PBEsol on HSE06 geometries predicts that Pd on Zr's site in monoclinic ZrO2 (P21/c) (charge +2, spin 1, about C1 symmetry, nucleus: Zr with 7 O at 2.03 to 2.33 Å, 2.33 Å from the atom with the most spin) (remark: not checked against measurements; a lower, rearranged state exists) has a quadrupolar coupling constant of ⁹¹Zr of -47.2 MHz.
r2SCAN on HSE06 geometries predicts that a Mo-on-Ga substitution in beta-Ga<sub>2</sub>O<sub>3</sub> (charge +1, spin 1, on the Ga site with 6 O at a mean 2.00 Å, about C1 symmetry, nucleus: Ga with 4 O at 1.82 to 1.87 Å, 3.36 Å from the atom with the most spin) (remark: the isotropic part lacks core polarization; in a test radical the isotropic part was over 25% off the all-electron value) has a Fermi contact term for ⁶⁹Ga of 42.8 MHz and a b(⁶⁹Ga) (axial hf term, A∥ = a + 2b) of 1.78 MHz.
LAK with a full core hole on r2SCAN geometries gives an O atom (neighbours Ga at 1.86 Å (which has 4 O), Zn at 2.02 Å (4 O), Zn at 2.11 Å (4 O), Zn at 2.14 Å (4 O)) in amorphous gallium zinc oxide with an atomic Ga:Zn ratio of 1:5 (non-defective cell, melt-quench realization 6, spectrum broadened by 1 eV, photon energies calibrated using the experimental ZnO peak) (remark: such values missed their lab check; a learned potential made the glass) an oxygen K-edge XAS onset (0.25 Mb cross-section threshold) of 532.41 eV, an O K-edge XAS intensity-weighted average energy (IWAE, 528–548 eV) of 538.27 eV, an energy position of peak 1 of 2 in the O K-edge X-ray absorption near-edge structure of 534.7 eV and an O K-edge XAS peak position (peak 2 of 2) of 545.2 eV.
transition-state theory on r2SCAN+rVV10 with PBEsol's prefactor predicts that a single Hf adatom at a B step (with a triangular microfacet) of Ru(0001) (remark: this method missed its lab check on barriers; the program warned about an electronic state; the slab's magnetism may be an artefact) has a terrace hopping rate per path at 25 °C of 480000 s⁻¹, a terrace hopping rate per path at 100 °C of 1e+07 s⁻¹, a terrace hopping rate per path at 250 °C of 3.2e+08 s⁻¹ and a terrace hopping rate per path at 400 °C of 2.2e+09 s⁻¹.
HSE06 on r2SCAN+rVV10 geometries predicts that the α-PbO<sub>2</sub> phase of TiO<sub>2</sub> with 2 Al substituting for Ti and 2 Cl for O per 8-formula-unit cell (lowest in energy of the arrangements tried, cell shape and volume relaxed, space group P1) (remark: not checked against measurements; the α-PbO2-type cell is partly reconstructed; the α-PbO2-type cell's phonons weren't tested) has a computed band gap E<sub>g</sub> of 4.57 eV.
r2SCAN meta-GGA gives an In atom (neighbours O at 2.12, 2.13, 2.19, 2.28 and 2.35 Å; H at 1.90 Å; nearest metal In at 3.30 Å; 1.9 Å from the defect) at an O vacancy with one H 2.1 Å away (charge -1; as H on metal; the missing O was bonded to 3 In and 1 Zn; the metals nearest to the vacant site are In at 1.6 Å, In at 1.8 Å, Zn at 2.4 Å, In at 2.8 Å and In at 3.5 Å) in amorphous In-Ga-Zn oxide (In:Ga:Zn = 10:1:1) (remark: such values missed their lab check, which had only other elements; a learned potential made the glass; it may ionize in a larger cell; metals trap two of the electrons, and in HSE06 such forms are almost never as stable as charge +1) a ¹¹⁵In quadrupolar coupling constant C_Q of 69 MHz and a η<sub>Q</sub> of 0.77.
harmonic transition-state theory on optB88-vdW//rev-vdW-DF2 gives the reaction Si2H6* → 2 SiH3* on Co/Si-terminated CoSi(100) precovered with 2.6 acac per nm² (1.56 nm² cell, acac: acetylacetonate) (remark: the same calculation in rev-vdW-DF2 missed its lab check on clean surfaces' barriers; the surface itself rearranges; the layer rearranges into a higher form than its reference, and a lower one may exist; it may split as it lands; the barrier may be too high, as the path starts above the reactants' lowest state) a base-10 logarithm of the forward reaction rate constant in s⁻¹ at 200 °C of 0.1, a base-10 logarithm of the forward reaction rate constant in s⁻¹ at 300 °C of 2.3 and a base-10 logarithm of the forward reaction rate constant in s⁻¹ at 400 °C of 3.9.
DD-PBE0 on HSE06 geometries predicts that a Ga-on-Al substitution next to a Ca-on-Al substitution in corundum (Al<sub>2</sub>O<sub>3</sub>) (charge 0, spin 1/2, about C1 symmetry, nucleus: Ga with 5 O at 1.84 to 2.10 Å, part of the defect, 2.3 Å from the atom with the most spin) (remark: the isotropic part lacks core polarization) has a Fermi contact term for ⁶⁹Ga of -79.9 MHz and a b(⁶⁹Ga) (axial hf term, A∥ = a + 2b) of -2.89 MHz.
rev-vdW-DF2 gives the band of the rock of CH3 bonded to Si (mixed with the antisymmetric Si-C stretch of CH3 bonded to Si; motion of the slab's own bonds; the 2nd highest in wavenumber of 3 such; 6 modes per cell) at the reacting site after the step O-H* + SiMe3(NMe2) → O-SiMe3* + HNMe2 on trimethylsilylated α-cristobalite SiO<sub>2</sub>(101) (2.4 OSiMe3/nm², 2.4 OH/nm²) (1.6 nm² supercell) (remark: such values missed their lab check in r2SCAN+rVV10; one of several forms of this termination; the product may have lower forms; less sure, as it couples to atoms that were held) a harmonic vibrational frequency (intensity-weighted average) of 765 cm^-1.
rev-vdW-DF2 predicts that Co(CH3C(O)CC(CH3)O)(acac) adsorbed on Co/Si-terminated CoSi2(110) (acac: acetylacetonate) (remark: this method missed its lab check) has an energy of formation from Co(s), CH<sub>4</sub>(g), H<sub>2</sub>O(g) and H<sub>2</sub>(g) of 9.12 eV.
RPBE on r2SCAN geometries gives a K-on-Ti substitution in Al1 C1 Ti2 (P6<sub>3</sub>/mmc) (remark: not checked against measurements) a defect formation energy of dissolved K, chemical potentials fixed by bulk K and bulk Ti of 6.28 eV.
r2SCAN+rVV10//rev-vdW-DF2 predicts that the cleavage of (CH<sub>3</sub>)<sub>3</sub>CNH<sub>2</sub>* into CH<sub>3</sub>C(CH<sub>2</sub>)(CH<sub>3</sub>)NH<sub>2</sub>* and H* on the (111) face of iridium predosed with 2.5 Me-amd per square nanometre (1.61 nm² cell, Me-amd: N,N'-dimethylacetamidinate) (remark: the same calculation in rev-vdW-DF2 missed its lab check on clean surfaces' barriers; the clean surface's cell may differ in width) has a transition-state destabilisation relative to the clean surface, both energies referenced to the gas (positive = less stable) of 0.74 eV.
r2SCAN molecular dynamics gives one impact of a neutral 15 eV Ar atom on adsorbate-free amorphous InGaZnO<sub>4</sub> (normal incidence, impact line 0.86 Å from an O atom 2.0 Å below the top and 1.02 Å from a Zn atom 2.0 Å below the top, slab at 0 K) (remark: the total energy wasn't well conserved; one trajectory, not a mean; a learned potential made the glass) a final KE of the retained atoms (t = 545 fs) of 3.43 eV, a ΔE<sub>pot</sub> at end of run (545 fs) of 3.45 eV and a final energy loss to the surrounding solid through damping after 545 fs of 4.59 eV.
rev-vdW-DF2 predicts that a single Sb adatom on Si(111), with one H on each top Si atom (remark: not checked against measurements; it has partly or wholly broken a bond of the surface) has an energy of adsorption from the free atom (negative for stable adsorption) of -1.598 eV.
rev-vdW-DF2 gives few-layer MoS<sub>2</sub> (N = 6) with AbA BcB CaC BcB AbA BcB stacking (stacking sequence read from the bottom up, capital letters denote anions) (remark: not checked against measurements) an E<sub>v</sub> vs. top-surface vacuum level of -5.495 eV and an E<sub>C</sub> − E<sub>vac</sub>,top of -4.590 eV.
LAK on r2SCAN geometries predicts that an In atom (neighbours O at 2.04, 2.09, 2.12, 2.16 and 2.17 Å; nearest metal Zn at 3.00 Å; 3.94 Å from the defect) at an O vacancy holding one H (charge 0; as H on metal; the missing O was bonded to 3 In and 1 Zn; nearest metals Zn at 1.9 Å, In at 2.0 Å, In at 2.3 Å, In at 2.6 Å and Zn at 3.7 Å) in amorphous 1:1:2 indium-gallium-zinc oxide (remark: not checked against measurements; a learned potential made the glass; it may ionize in a larger cell; the isotropic part lacks core polarization; this form is never the stable one in HSE06) has a ¹¹⁵In hyperfine tensor average (A<sub>xx</sub> + A<sub>yy</sub> + A<sub>zz</sub>)/3 of 165 MHz, a principal ¹¹⁵In hyperfine coupling constant of least magnitude of 159 MHz, a ¹¹⁵In HFCC (intermediate-magnitude principal component) of 160 MHz and a largest-magnitude principal value of the ¹¹⁵In hyperfine tensor of 175 MHz.
harmonic transition-state theory on optB88-vdW//rev-vdW-DF2 predicts that the reaction Hf(N(CH3)2)2CpN* → Hf(N(CH3)2)2(Cp)* + N* on Hf/N-terminated HfN(100) (remark: the same calculation in rev-vdW-DF2 missed its lab check on barriers; only an estimate, as no saddle converged) has a base-10 logarithm of the forward reaction rate constant in s⁻¹ at 200 °C of -11.2, a base-10 logarithm of the forward reaction rate constant in s⁻¹ at 300 °C of -7.0 and a base-10 logarithm of the forward reaction rate constant in s⁻¹ at 400 °C of -4.1.
LAK on r2SCAN geometries gives GaN (P63mc) with Sn on 2.78% of the N sites (1.2×10²¹ cm⁻³) (periodic array of neutral dopants, at the undoped r2SCAN lattice, no spin-orbit coupling) (remark: not checked against measurements) a computed majority-spin in-gap impurity band centroid above the valence band edge of 1.36 eV, a computed onset of the in-gap majority-spin impurity band (VBM set to zero) of 0.93 eV, a computed majority-spin in-gap impurity band maximum above the valence band edge of 1.75 eV, a fractional occupancy f of the majority-spin impurity band within the gap of 100 %, an in-gap IB weight on Sn (majority spin, ↑) of 35 % and a contribution of the atoms neighboring Sn to the majority-spin in-gap impurity band of 23 %.
BEEF-vdW on rescaled rev-vdW-DF2 geometries predicts that atomic oxygen incorporated interstitially just below the (100)-oriented Rh surface (weakest-bound of 3 O_ads per cell (5.2 nm⁻²) taken to its lowest-energy site with depth between 2.15 and 4.3 Å, the rest remaining O_ads) (remark: the same calculation in rev-vdW-DF2 missed its lab check on pure metals; metastable, as a structure with another adatom moved lies lower) has an E − E(O on surface) of 3.09 eV.
r2SCAN meta-GGA gives an O-site vacancy next to a N-on-O substitution in rhombohedral perovskite LaAlO<sub>3</sub> (charge state -1) (remark: such values missed their lab check, which had only other elements) an initial-state La 3d core-level binding-energy shift relative to the perfect crystal (single atom 3.5 Å from the defect center, lower value of the 2 inequivalent sites at that distance) of -0.41 eV, a La 3d BE(defective) − BE(pristine), initial state only, single atom, higher-valued of 2 kinds of site at 3.5 Å from the defect centre of -0.34 eV and an initial-state chemical shift of the lanthanum 3d binding energy for one atom 3.6 Å from the centre of the defect, referenced to the perfect lattice of -0.44 eV.
harmonic transition-state theory on rev-vdW-DF2 gives the reaction SiH2OCH3* → SiHOCH3* + H* on Si-terminated HfSi(210) (axes b < c < a) (remark: this method missed its lab check on barriers) a base-10 logarithm of the forward reaction rate constant in s⁻¹ at 200 °C of 11.1, a base-10 logarithm of the forward reaction rate constant in s⁻¹ at 300 °C of 11.5, a base-10 logarithm of the forward reaction rate constant in s⁻¹ at 400 °C of 11.8 and a log10(k<sub>rev</sub>/s⁻¹) at 300 °C, per site at unit coverages of 11.6.
PW6B95-D3(BJ)//ωB97X-D3(BJ) gives the gas-phase ligand-exchange reaction Ga(C<sub>2</sub>H<sub>5</sub>)<sub>3</sub> + GeH<sub>4</sub> → GaH(C<sub>2</sub>H<sub>5</sub>)<sub>2</sub> + GeH<sub>3</sub>CH<sub>2</sub>CH<sub>3</sub> (remark: not checked against measurements) a singlet TS enthalpy relative to isolated reactants (T = 298 K) of 114.2 kJ/mol.
r2SCAN meta-GGA predicts that a neutral Ru-site vacancy in Ru1 Si1 (Pm-3m) (remark: not checked against measurements) has a formation energy referenced to bulk Ru of 1.98 eV.
r2SCAN meta-GGA predicts that a free-standing 2.83 nm thick (001) film of Os2Al3 (I4/mmm) (20 atomic layers, both faces Al-terminated and cut 1.26 Å above the next Os layer, 300 K, current along [010], by projection on atomic spheres) has a layer-resolved ballistic conductance fraction (layer 1 from the top, Al plane) of 0.7 %, a layer-resolved ballistic conductance fraction (layer 2 from the top, Os plane) of 10.9 %, a layer-resolved ballistic conductance fraction (layer 3 from the top, Al plane) of 0.3 %, a layer-resolved ballistic conductance fraction (layer 4 from the top, Os plane) of 9.0 %, a layer-resolved ballistic conductance fraction (layer 5 from the top, Al plane) of 1.1 % and a layer-resolved ballistic conductance fraction (layer 6 from the top, Al plane) of 0.7 %.
PBEsol on r2SCAN geometries predicts that K dissolved in Cu (Fm-3m) (remark: the same calculation in r2SCAN missed its lab check on differences between solutes) has an equilibrium activation enthalpy of vacancy-assisted diffusion, with its most stable site as the zero of energy of 1.36 eV.
binary-encounter-Bethe (BEB) theory on G0W0 levels//ωB97X-D3(BJ) gives gaseous NCl2 (name: nitrogen dichloride) (remark: this method missed its lab check) a peak electron-impact total ionization cross section (TICS) of 8.38 Å².
harmonic transition-state theory on optB88-vdW//rev-vdW-DF2 gives the reaction H2* → 2 H* on Al-terminated Al3Ta(110) precovered with 10.0 C per nm² (1.4 nm² cell) (remark: the same calculation in rev-vdW-DF2 missed its lab check on clean surfaces' barriers; the surface itself rearranges; the layer rearranges into a lower form than its reference; counts from the reactant's rearranged layer; may include a further rebuilding of the surface; a lower path may have been missed) a base-10 logarithm of the forward reaction rate constant in s⁻¹ at 200 °C of 5.8, a base-10 logarithm of the forward reaction rate constant in s⁻¹ at 300 °C of 6.4 and a base-10 logarithm of the forward reaction rate constant in s⁻¹ at 400 °C of 6.9.
HSE06 hybrid DFT predicts that a Hg-on-Ga substitution in Ga1 N1 (charge 0, spin 1/2, about Cs symmetry, nucleus: Ga with 4 N at 1.93 to 1.94 Å, 1.94 Å from the atom with the most spin, mean of 2 alike) has a C<sub>Q</sub>(⁶⁹Ga) of 11.6 MHz, a quadrupolar asymmetry parameter η<sub>Q</sub> of 0.30, a Voronoi spin population of the atom of -0.005 electrons, a net s-electron spin within the atom's projector augmented-wave sphere of -0.005 electrons, an integrated p spin density inside the atomic PAW sphere of -0.009 electrons and an atomic d spin population ρ<sub>d</sub> (PAW sphere) of 0.008 electrons.
HSE06 (partly with r2SCAN force constants) + T-matrix and Boltzmann transport predicts that a C-on-In substitution in In1 N1 (charge state +1, off-center C, phonon-carrier scattering neglected, directionally averaged) (remark: the same calculation in r2SCAN missed its lab check on dopants that give free carriers; the defect's scattering is probably a little low; from a small supercell, whose images affect the defect strongly; rough, as an atom is too loosely held to be harmonic) has a defect concentration at which κ<sub>latt</sub>(300 K) is 10% below its defect-free value of 7.9e+17 per cm³ and a defect concentration at which κ<sub>latt</sub>(300 K) is 50% below its defect-free value of 1.3e+19 per cm³.
RPBE//rev-vdW-DF2 predicts that the bond scission step NiCl<sub>2</sub>* → NiCl* + Cl* on the Ni/Si-terminated (111) facet of NiSi at an initial coverage of 5.2 I* per nm² (1.16 nm² surface supercell) (remark: the barrier may be too high, as the path starts above the reactants' lowest state; the saddle has no imaginary mode on a rigid slab; the layer rearranges into a higher form than its reference, and a lower one may exist; any barrier to entering the layer is left out; the saddle is mainly another motion than the bond's breaking) has an E<sub>TS</sub> relative to the gas-phase reactant of -0.76 eV.
DFT (PBEsol) predicts that a step kink (step edge ∥ [1-11]) on the (110) surface of Al1 Ru1 (Pm-3m) (no reconstruction, vicinal (10 7 -2) cell with kinks every 12.0 Å along the step and 8.9 Å terraces, kink holding 0.5 more Al atoms than bulk plus terraces, mean over Al with coordination number 10 at a 3.09 Å cutoff) has a z − z<sub>bulk</sub> (z along the outward normal of the vicinal surface) of -0.03 Å and a mean signed deviation of bond lengths from their bulk values of -0.5 %.
HISS predicts that a Be-on-B substitution in hexagonal BN (M<sub>tot</sub> = 1 μ_B at q = 0, M<sub>tot</sub> = 0 μ_B at q = -1) (remark: such values missed their lab check) has a reorganisation energy λ for q = 0, starting at the q = -1 equilibrium geometry of 0.48 eV, a S<sub>HR</sub> in charge state 0, from the geometry of charge state -1 of 3.7, an accepting-mode phonon energy ħΩ for charge state 0, along the 0/-1 configuration coordinate of 119 meV, a reorganisation energy λ for q = -1, starting at the q = 0 equilibrium geometry of 0.57 eV, a S<sub>HR</sub> in charge state -1, from the geometry of charge state 0 of 4.0 and an accepting-mode phonon energy ħΩ for charge state -1, along the 0/-1 configuration coordinate of 134 meV.